Calculated properties

LAK gives the (100) surface of PbSn4Se5 [C2/m] (18.3 Å film) (remark: doubtful: it includes the strain energy of another functional's geometry) a surface formation energy of 0.07 J m⁻². PET-MAD-S 1.6 (machine-learned potential) gives a (11-20) slab of hexagonal AgHfZn [P-6m2] (9.0 Å thick film) a surface formation energy of 1.66 J m⁻². hybrid DFT (HSE06) predicts that a (11-20) slab of rhombohedral C3Nb3Zr [R3m] (4.7 Å thick film) (remark: doubtful: it includes the strain energy of another functional's geometry) has a surface formation energy of 3.00 J m⁻². DFT-PBEsol predicts that the (10-10) surface of MgRh2 [P63/mmc] (13.2 Å film) has a surface formation energy of 1.81 J m⁻². DFT (r2SCAN) gives a (100) slab of orthorhombic ordered Sn0.4Ge0.6Se0.2Te0.8 [Imm2] (8.4 Å thick film) a surface formation energy of 0.24 J m⁻². BEEF-vdW gives a (101) slab of tetragonal AcAsOZn [P4/nmm] (3.8 Å thick film) (remark: doubtful: it includes the strain energy of another functional's geometry) a surface formation energy of 0.69 J m⁻². hybrid DFT (HSE06) gives a (11-20) slab of trigonal SSb2Sc3 [P-3m1] (3.9 Å thick film) (remark: doubtful: it includes the strain energy of another functional's geometry) a surface formation energy of 0.85 J m⁻². DFT-PBEsol gives the (110) surface of Mg4Sc3Ag [P4/mmm] (7.4 Å film) a surface formation energy of 1.11 J m⁻². PET-OMat-S (machine-learned potential) gives a (100) slab of tetragonal CrW8 [I4/mmm] (9.4 Å thick film) a surface formation energy of 3.71 J m⁻². DFT-PBEsol gives a (110) slab of tetragonal Ru3Sc4Si [P4/mmm] (9.1 Å thick film) a surface formation energy of 1.97 J m⁻². DFT (r2SCAN) gives a (100) slab of tetragonal FeRuTi6 [I4/mmm] (10.6 Å thick film) a surface formation energy of 2.05 J m⁻². MACE-MPA-0 (machine-learned potential) predicts that a (110) slab of cubic AgInPdRh [F-43m] (6.7 Å thick film) has a surface formation energy of 1.09 J m⁻².